crystal; symmetry; case; method; remark; result
gas-phase dissociative electron attachment e⁻ + Sc(OEt)3 → Sc(OEt)2 + OEt⁻; -; -; r2SCAN-D4//ωB97X-D3(BJ); not checked against measurements; thermochemical threshold energy at 0 K 3.15 eV
Al1 N1; -; Zr-Ca pair (Zr_{Al}–Ca_{Al}), charge -1, spin 1/2, about Cs symmetry, nucleus: Zr with 5 N at 2.07 to 2.73 Å, part of the defect and with the most spin; PBEsol on HSE06 geometries; not checked against measurements; quadrupole coupling eQVzz/h of ⁹¹Zr -12.6 MHz
bond scission of adsorbed CH3CHC that gives CH2CHC* and H* on platinum (111); -; -; r2SCAN+rVV10//rev-vdW-DF2; the same calculation in rev-vdW-DF2 missed its lab check; activation barrier from the adsorbed reactant 1.03 eV
HfZrO4; P21; Au on Hf's site, an ordered alloy; r2SCAN with HSE06 band edges; "spin-orbit coupling matters here, and is left out; less sure for a partly filled d or f shell; the host's gap may be too narrow"; "transition level above valence band (+1/0) 1.37 eV; transition level below conduction band (+1/0) 4.34 eV; transition level above valence band (0/-1) 1.65 eV; transition level below conduction band (0/-1) 4.06 eV; transition level above valence band (-1/-2) 3.01 eV; transition level below conduction band (-1/-2) 2.70 eV"
As1 Ga1; -; vacancy-S pair (V_{Ga}–S_{As}), charge -1, spin 1/2, about Cs symmetry, nucleus: S with 3 Ga at 2.37 Å, part of the defect, 3.93 Å from the atom with the most spin; hybrid DFT (HSE06); the isotropic part lacks core polarization; "isotropic ³³S hyperfine coupling a -0.59 MHz; axial ³³S hyperfine coupling b (A∥ = a + 2b) 0.32 MHz"
polar orthorhombic (Pca21) HfO2 with S on 3.12% of the anion sites; -; stress-free, Hf32O62S2 cell, uniform polarization reversal with oxygen crossing the cation planes, through Pbcm; DFT (PBEsol); not checked against measurements; "switching barrier 121.4 meV per formula unit; energy of the reversed state relative to the start, with the dopants left in place 0.1 meV per formula unit; spontaneous polarization (half the charge switched along c) 61.0 μC/cm²"
a-InGaZnO (In:Ga:Zn = 3:2:1); -; "In atom (bonded to 5 O; 3.52 Å from the defect) at an O vacancy holding one H (charge +1; as H on metal; the missing O was bonded to 3 In; nearest metals In at 2.0 Å, In at 2.5 Å, In at 3.2 Å, In at 3.3 Å and Ga at 3.5 Å)"; LAK on r2SCAN geometries; "such values missed their lab check, which had only other elements; a learned potential made the glass"; quadrupole coupling C_Q of ¹¹⁵In -126 MHz
Ge+Ce co-substituted ZrO2 with the tetragonal P42/nmc structure (cation-site fractions: 6.25% Ge, 6.25% Ce); -; stress-free, one quasi-random Zr28Ge2Ce2O64 cell; hybrid DFT (HSE06); not checked against measurements; mean optical permittivity 4.78
SiH3N(CH3)2 adsorbed on Si-terminated PtSi(011) (axes b < a < c) with 17.7 Pt per nm² adsorbed beforehand; -; 1.58 nm² cell; rev-vdW-DF2; "an adsorbed state may be short-lived; it may split as it lands"; "net Bader charge on the adsorbate 0.25 e; work function change on adsorption -0.96 eV; highest harmonic wavenumber of the adsorbate 3031 cm-1"
an extra Ru atom in amorphous Ge2As3Se5; -; Fermi level at mid-gap; DD-PBE0 on r2SCAN geometries; "not checked against measurements; a learned potential made the glass; the guest binds to a flaw of the glass in some cells"; most stable charge state 0.00 e
near-interface N vacancy complexed with 2 H atoms at Al2O3/GaN(0001); -; 1.5 Å into the GaN from interface 1, the Ga face, (0001), of GaN against Al2O3; DFT (r2SCAN); "one site in one model; a metastable level in HSE06; the passivant doesn't stay bonded at the defect; the defect moves or rebonds away from this site; includes a wider rearrangement of the stack; its depth differs with its charge; the same calculation in HSE06 missed its lab check"; transition level above valence band of GaN (+3/+2) 2.05 eV
a shorted capacitor of polar (Pca21) Hf0.5Zr0.5O2 (001) between RhAl(110) electrodes; -; 8 cation planes thick, ordered alloy, CsCl-type RhAl strained to fit the film, abrupt single-domain model, polarization counted from cubic fluorite; PBEsol on r2SCAN+rVV10 geometries; not checked against measurements; out-of-plane electric field in the film (negative if it opposes the polarization) 3.7 MV/cm
CoSi2(111) without adsorbates, its outer trilayer consisting of one Co plane between two Si planes; -; "F atom (bonded to Mo; 3.7 Å above the adsorbate-free surface's top heavy atom; one of 2 alike) of intact adsorbed MoF6, coverage 0.91 per nm²"; RPBE ΔSCF on r2SCAN+rVV10 geometries; "not checked against measurements; partly dissociated, with a bond stretched by over 18%; at best metastable, as a reacted form is lower"; core-level F 1s binding-energy shift (relative to F bonded to Mo in gaseous MoF6, after adding the adsorbate-free surface's work function) -4.23 eV
Sn(NMe2)4 adsorbed on bare monoclinic HfO2(001); -; coverage 0.95 per nm², intact; ωB97M-V//r2SCAN+rVV10; "not checked against measurements; the clean slab may have lower forms"; adsorption energy (negative if bound) -4.61 eV
rutile-structured SnO2(110) after surface fluorination to 9.3 F/nm²; -; reaction Sn* + 4 F* + 3 CH4(g) → Sn vacancy + SnF(CH3)3(g) + 3 HF(g) at a top Sn atom (originally bonded to 5 O and 1 F), 1.29 nm² cell; HSE06-D3(BJ)//r2SCAN+rVV10; "r2SCAN+rVV10 missed its lab check on which materials etch; sensitive to the slab's thickness"; overall reaction energy per atom removed 7.42 eV
cubic ZnS:Cl (F-43m) with Cl_S on 3.12% of S sites, 8.0×10²⁰ cm⁻³; -; periodic array of neutral dopants, at the undoped r2SCAN lattice, no spin-orbit coupling; HSE06 on r2SCAN geometries; "not checked against measurements; the sampled k-points may miss some valleys"; Fermi level above the conduction band edge 1.033 eV
3C-SiC; -; Au substitutional on Si (Au_{Si}), 3C polytype, charge 0, spin 3/2, about Td symmetry, nucleus: Si with 4 C at 1.88 to 1.89 Å, 5.34 Å from the atom with the most spin, mean of 12 alike; r2SCAN on HSE06 geometries; -; net spin on the atom (in its Voronoi cell) 0.000 electrons
amorphous In-Ga-Zn oxide (In:Ga:Zn = 5:1:6); -; "In atom (bonded to 6 O; 2.72 Å from the defect) at interstitial H (charge -1; as a hydroxyl; nearest metals Zn at 2.4 Å, Zn at 2.4 Å, Zn at 2.4 Å, Ga at 2.6 Å and In at 2.7 Å)"; HSE06 on r2SCAN geometries; "such values missed their lab check, which had only other elements; a learned potential made the glass; it may ionize in a larger cell; metals trap two of the electrons, and in HSE06 such forms are almost never as stable as charge +1; includes a lasting rearrangement of the glass; the sign means little, as η is near 1"; quadrupole coupling C_Q of ¹¹⁵In -176 MHz
β-Si3N4(0001) (NH2: 6.0/nm², NH: 6.0/nm²); -; "reaction N-SiH2Me* + NH3 → N-SiHMe(NH2)* + H2 (co-reactant's ligand exchange; following N-H* + SiH3Me → N-SiH2Me* + H2; the grafted Si is bonded to one NH of the surface), 1.50 nm² cell"; transition-state theory on rev-vdW-DF2//r2SCAN+rVV10; r2SCAN+rVV10 missed its lab check on barriers; "log10 of the rate constant of crossing the barrier in s⁻¹ (from the adsorbed state, 300 °C) -1.3; log10 of the rate constant of crossing the barrier in s⁻¹ (from the adsorbed state, 400 °C) 0.6"
N(CH3)2 elimination from Al(N(CH3)2)3* to Al(N(CH3)2)2* + N(CH3)2* on Al/Sc-terminated Al3Sc(111) with a Cl precoverage of 6.9 per nm²; -; 2.03 nm² cell; harmonic transition-state theory on optB88-vdW//rev-vdW-DF2; "the same calculation in rev-vdW-DF2 missed its lab check on clean surfaces' barriers; the layer rearranges into a higher form than its reference, and a lower one may exist; may be too fast, as any rise to the separated fragments isn't counted"; "log10 of the forward rate constant in s⁻¹ (200 °C) 6.4; log10 of the forward rate constant in s⁻¹ (300 °C) 7.5; log10 of the forward rate constant in s⁻¹ (400 °C) 8.2"
the reactant complex of the gas-phase abstraction Rh(acac)3 + CH3 → Rh(CH3C(O)CHC(CH2)O)(acac)2 + CH4; -; "doublet; acac: acetylacetonate"; PW6B95-D3(BJ)//ωB97X-D3(BJ); not checked against measurements; enthalpy at 298 K relative to the separated reactants -8.0 kJ/mol
zinc-blende ZnS(110), with one H2S for each top Zn, a third of them split into SH and H; -; band of the scissor of SH2 bonded to Zn (3 modes per cell) at the reacting site before the step S-H* + HfCl4 → S-HfCl3* + HCl, 1.2 nm² cell; DFT (PBEsol); not checked against measurements; infrared intensity (per cell, field normal to the surface) 3.6 km/mol
wurtzite GaN; P63mc; interstitial W, charge +2, spin 1, about Cs symmetry, nucleus: Ga with 4 N at 1.89 to 2.05 Å and 1 Ga at 2.62 Å, 3.25 Å from the atom with the most spin, mean of 2 alike; hybrid DFT (HSE06); the isotropic part lacks core polarization; "principal ⁶⁹Ga hyperfine value (smallest in size) 31.0 MHz; principal ⁶⁹Ga hyperfine value (middle in size) 31.5 MHz; principal ⁶⁹Ga hyperfine value (largest in size) 35.9 MHz"
amorphous In-Ga-Zn oxide (In:Ga:Zn = 1:4:1); -; "O atom (bonded to 1 In and 2 Ga; 3.64 Å from the defect) at interstitial H (charge -1; as a hydroxyl; nearest metals Ga at 2.3 Å, Zn at 2.6 Å, Ga at 2.6 Å, In at 2.8 Å and Zn at 2.9 Å)"; HSE06 on r2SCAN geometries; "such values missed their lab check; a learned potential made the glass; metals trap two of the electrons, and in HSE06 such forms are almost never as stable as charge +1; includes a lasting rearrangement of the glass"; quadrupole coupling C_Q of ¹⁷O 4.67 MHz
InGaZnO4 (R3m) with La on 6.25% of the In sites (7.7×10²⁰ cm⁻³); -; crystal with Ga and Zn in separate layers, periodic array of neutral dopants, at the undoped r2SCAN lattice, no spin-orbit coupling; LAK on r2SCAN geometries; not checked against measurements; dopant scattering potential for electrons (rms matrix element times cell volume, between states 0.60 Å⁻¹ apart and 1.09 eV from the band edge) 29 eV Å³
bare bixbyite In2O3(111); -; "C atom (bonded to 3 H and N; C-N 1.44 Å) of intact adsorbed HfCp(NMe2)3, coverage 0.56 per nm²"; PBEsol ΔSCF on r2SCAN+rVV10 geometries; "its lab check passed, but had no case like this; at best metastable, as a reacted form is lower"; core-level C 1s binding energy (from the vacuum level of the adsorbate-free surface, calibrated to one measured line) 290.46 eV
protonolysis reaction Nb(CH3)3Cl2(g) + HCOOH(g) → Nb(HCOO)(CH3)3Cl(g) + HCl(g); -; -; transition-state theory with Eckart tunneling on CCSD(T)//ωB97X-D3(BJ); "the same calculation in ωB97M-V missed its lab check on rates; its basis overbinds saddles with such heavy atoms, so the barrier is probably too low"; "log10 of the rate constant in cm³ molecule⁻¹ s⁻¹ (100 °C, high-pressure limit) -16.6; log10 of the rate constant in cm³ molecule⁻¹ s⁻¹ (200 °C, high-pressure limit) -16.2; log10 of the rate constant in cm³ molecule⁻¹ s⁻¹ (300 °C, high-pressure limit) -15.9; log10 of the rate constant in cm³ molecule⁻¹ s⁻¹ (400 °C, high-pressure limit) -15.7"
vacant O site near the interface of orthorhombic-phase Hf0.5Zr0.5O2(100) on amorphous Al2O3; -; 1.3 Å into the amorphous Al2O3 from interface 1, total charge 0, reaction: the O vacancy + H2 → 2 H on its cations; RPBE; "one path at one site in one model; the H2 is bound to the site; not checked against measurements"; "energy of the transition state relative to the neutral site alone and H2 in the gas 2.01 eV; energy of the final state relative to the neutral site alone and H2 in the gas -0.03 eV"
one Sn atom on suspended single-layer 1T-PtSe2 with a closest-spaced pair of V_Se, one per face; -; -; RPBE on r2SCAN+rVV10 geometries; "the same calculation in r2SCAN+rVV10 missed its lab check; may not be converged"; energy relative to an adatom on the pristine sheet (at its deepest site) -1.97 eV
hexagonal La2O3; P-3m1; C on O's site, net spin 0 μB at charge +6 and 1 μB at charge +5, in a metastable form at charge +5; HISS; "it has rearranged away from the named sites; one charge is never the lowest (negative U); an unsure charge correction; one vibration describes it poorly; such values missed their lab check"; "Huang Rhys factor (charge +6, from the geometry of charge +5) 54; effective phonon energy (charge +6, along the +6/+5 configuration coordinate) 18 meV; Huang Rhys factor (charge +5, from the geometry of charge +6) 54; effective phonon energy (charge +5, along the +6/+5 configuration coordinate) 19 meV; emission width at 0 K (electron capture at charge +6) 0.39 eV"
amorphous Zr2Al2O7; -; reaction Zr-O + HCl → Zr-Cl + H-O of one molecule with one Zr-O bond, at one 2.06 Å bond picked for a low transition state, with the attacked Zr bonded to 7 O, and the leaving O to 1 Al and 2 Zr at angles of 101° and 137° to the bond; r2SCAN on r2SCAN+rVV10 geometries; "the same calculation in r2SCAN+rVV10 missed its lab check on reaction energies; a learned potential made the glass; other bonds change too; the search is unsure in glasses with a metal; the molecule falls apart with no barrier; the attacked bond doesn't fully break"; reaction energy (from the free gas and the empty glass, negative if favourable) 0.23 eV
reaction Ir(MeCp)(cod)* → Ir(cyclo[C(CH2)CHCHCHCH])(cod)* + H* on Ir(111) precovered with 5.6 NH per nm²; -; 1.61 nm² cell, cod: 1,5-cyclooctadiene; r2SCAN+rVV10//rev-vdW-DF2; "the same calculation in rev-vdW-DF2 missed its lab check on clean surfaces' barriers; the layer has a lower arrangement that the search missed; the barrier may be too high, as the path starts above the reactants' lowest state; the search may have missed a lower arrangement of the layer"; activation barrier from the adsorbed reactant 1.12 eV